1. substrate-free HfO2 film with a thickness of 6 cation layers, cut parallel to the (100) plane of the polar Pca21 crystal, polar axis c, 1×2 cell, bare, doped with 2 N for O and 1 O vacancy per 51 Å² cell, dopants in the second cation layer: LDA on r2SCAN+rVV10 geometries (remark: the same calculation in r2SCAN+rVV10 missed its lab check; the doped film is only metastable with the dopants in the middle) segregation energy E_seg relative to the slab center (negative = favorable) -0.286 eV per N